Calculated properties

According to PBEsol, the (110) surface of Fe3Co2Ni3 (P4mm) (6.9 Å film) has an average distance from each atom to its closest neighbor of 2.396 Å, a film thickness measured between the outermost atomic centers of 5.281 Å and a minimum distance between any two atoms of 2.347 Å. According to PBEsol, the (0001) surface of VCo3 (R-3m) (19.9 Å film) (remark: doubtful) has a surface energy γ of 2.99 J/m2. At the PBEsol level, In_Al^0 (site 2 of 3) in In3GaAl3P7 (Cm) (pure-element reservoirs, 42-atom supercell) (remark: doubtful: it relaxed to a cell whose proportions differ from the given one's by over 8%) shows a defect formation energy of 0.66 eV. At the r²SCAN level, the (100) facet of LaInOSe2 (P4/nmm) (8.2 Å slab) shows an electron affinity χ of 3.05 eV. At the HSE06 level, the (010) facet of Rb2H2Te (C2/c) (5.9 Å slab) shows a surface energy γ of 0.16 J/m2. At the HSE06 level, a neutral H vacancy (site 1 of 2) in CaH4SeO6 (C2/c) (24-atom cell) shows a mean outward relaxation of the nearest neighbours around the defect of 0.100 Å and a maximum host-atom displacement Δr_max of 0.294 Å. At the r²SCAN level, V_Cu^0 (site 1 of 3) in ScCu9In2 (C2/m) (pure-element reservoirs, 36-atom supercell) shows a defect formation energy of 0.43 eV. At the SevenNet-0 (machine-learned potential) level, Na2TiNi2S4 (C2/m) shows a volume per atom of 16.9 A^3/atom. According to B3LYP, Ru2OsP12 (P1) has a median optical transition energy of 5.604 eV. According to HSE06, Hf3Zr4TaN8 (P3m1) has an electronic DOS in a window of about ±0.4 eV centered on the Fermi energy of 0.207 states/eV per atom. At the r²SCAN level, the (11-20) surface of Ti4C2GeSn (P-6m2) (7.8 Å film) shows a surface energy γ of 2.21 J/m2. According to PET-OMAD-S+D3(BJ) (machine-learned potential), a neutral Zn-on-Te antisite (next to 3 Cd and 1 Zn) in Cd4Zn4S5Te3 (P3m1) (48-atom cell, from the pure elements) has a defect formation energy of 1.56 eV. According to PBEsol, Sb substituting for Sn (site 1 of 3) in Sn3Si5Ge8 (Pm) (1 in 6) has an electronic DOS in a window of about ±0.4 eV centered on the Fermi energy of 0.181 states/eV per atom. According to optPBE-vdW, the (110) surface of Rh2NiSn (Fm-3m) (4.3 Å film) has an electronic DOS in a window of about ±0.2 eV centered on the Fermi energy of 1.341 states/eV per atom, a spin polarization near the Fermi level of -44.36 % and a maximum atom-resolved spin moment of 0.793 Bohr magnetons. According to PBEsol, Cd_Mo in Chevrel-phase Mo3Te4 (sublattice concentration 1/12) has a computed HOMO-LUMO energy gap ΔE_HL of 0.000 eV. According to GAM, the (100) facet of LaPd5Ag2 (I4/mmm) (10.4 Å slab) has an E_vac − E_F of 4.00 eV. According to PBEsol, Ba2Ta15O32 (R-3) has a computed electronic band gap of 0.00 eV. According to PBEsol, FrRbK2Br4 (P2/m) (remark: doubtful) has a harmonic mean of the directional hole effective masses of 1.352 mₑ. According to HSE12s, N_O (site 1 of 6) in CdHg2SeO6 (P-1) (sublattice concentration 1/24) has a computed largest energy gap near the Fermi level of 2.756 eV, a computed HOMO-LUMO energy gap ΔE_HL of 2.756 eV, a net spin magnetic moment per cell of 1 Bohr magnetons and a maximum atom-resolved spin moment of 0.653 Bohr magnetons. According to PET-OMat-S+D3(BJ) (machine-learned potential), Sr3Mg2Cu2As4 (P-3m1) has a Voigt–Reuss–Hill shear modulus of 42.04 GPa, a modulus of elasticity (Hill average) of 101.3 GPa, a stiffness matrix element C11 of 125.1 GPa, a stiffness matrix element C12 of 33.96 GPa, a stiffness matrix element C13 of 28.82 GPa and a stiffness matrix element C33 of 88.27 GPa. According to PBEsol, Mn_Fe in NaFeO2 (Pc) (sublattice concentration 1/8) (remark: doubtful: it relaxed to a cell whose proportions differ from the given one's by over 8%) has a net spin magnetic moment per cell of 1 Bohr magnetons and a maximum atom-resolved spin moment of 3.296 Bohr magnetons. According to HSE06, Mg_Ir in A15 Nb3Ir (sublattice concentration 1/8) has a substitution energy E_sub of 3.58 eV. According to PBEsol, a neutral As vacancy (site 6 of 6) in GaAlAs2 (Pm) (48-atom cell) has a computed largest energy gap near the Fermi level of 0.370 eV and a computed HOMO-LUMO energy gap ΔE_HL of 0.000 eV. At the optB88-vdW level, Mo_S^0 (site 3 of 5) in Mo3S5Se (P3m1) (simulation box of 36 atoms) shows a computed HOMO-LUMO energy gap ΔE_HL of 0.000 eV. At the AM05 level, the (100) facet of Ru3Ga2Al (Cmmm) (6.3 Å slab) shows an E_vac − E_F of 4.53 eV. According to HSE06, Zn3S2Se (Cmc21) has a computed electronic band gap of 2.85 eV. According to r²SCAN, Mo_Sr in tetragonal perovskite SrHfO3 (sublattice concentration 1/8) has a unit cell dimension a of 5.728 Å, a c-axis lattice parameter of 8.233 Å and a volume change per atom of -1.232 %. At the PET-MAD-S 1.6 (machine-learned potential) level, K2NaCdF6 (I4/m) shows a Voigt–Reuss–Hill shear modulus of 17.61 GPa, a modulus of elasticity (Hill average) of 46.45 GPa, a stiffness matrix element C11 of 63.04 GPa, a stiffness matrix element C12 of 31.43 GPa, a stiffness matrix element C13 of 28.35 GPa and a stiffness matrix element C33 of 83.75 GPa. At the BLYP level, a neutral Ca vacancy (site 1 of 2) in Ca8As5Se (I-4) (28-atom cell, from the pure elements) (remark: doubtful: it includes the strain energy of another functional's geometry) shows a defect formation energy of 3.18 eV. At the HISS level, a nanosheet of InGa5Te3Se3 (Cm) (1 ML) shows a computed electronic band gap of 2.65 eV. At the r2SCAN+SOC level, V_Ru^0 in Ta3NbW2Ru2 (Pmm2) (simulation box of 32 atoms) shows an electronic DOS in a window of about ±0.4 eV centered on the Fermi energy of 0.476 states/eV per atom. According to LDA, Vac_V^0 in HfZrV4 (F-43m) (simulation box of 24 atoms) has an electronic DOS in a window of about ±0.4 eV centered on the Fermi energy of 1.716 states/eV per atom.